Calculated properties

We ran DFT (PBEsol) on As1 Nb1 P1 in P2/m ((1+1) SL) and found that its volume is 16.7 A^3/atom.
We ran hybrid DFT (HSE06) on A15 W3Si in Pm-3n and found that its volume is 14.7 A^3/atom.
When Cd1 Ga2 Ti1 in P4/mmm is calculated with DFT (LDA), the volume is 15.9 A^3/atom.
When Sb3 Te2 in R$\bar{3}$m is calculated with DFT (PBEsol), the volume is 30.3 A^3/atom.